First-principles data

Formula	Space group	Method	Remark	net magnetic moment μ [μ_B/atom]
Ti₂Hf₃N₆	C2/m, no. 12	r2SCAN	-	0.00
Ga₂RhV	P4/nmm, no. 129	r2SCAN	-	0.00
Nb3N2	Immm	r2SCAN	-	0.00
NiBa	Cmcm, no. 63	r2SCAN	the magnetic order is undecided	0.00
V₆HfScSr₈O₂₄	Pm3̄m, no. 221	r2SCAN	-	0.12
NbNiF₈	P1, no. 1	r²SCAN+U+rVV10	the magnetic order is undecided	0.10
TlRb₃I₄	R3̄m, no. 166	r²SCAN+rVV10	-	0.00
RuAu3P3	P1	r²SCAN+rVV10	-	0.00
TiZn₂Te₄	Pnnm, no. 58	r²SCAN+rVV10	-	0.00
Fe₄Mn₄Ti₃Zr	P4̄m2, no. 115	r2SCAN	-	1.05
MoVHf₂Sb₂	P4̄m2, no. 115	r2SCAN	-	0.00
RhCoSr₂	P2/m, no. 10	r2SCAN	-	0.00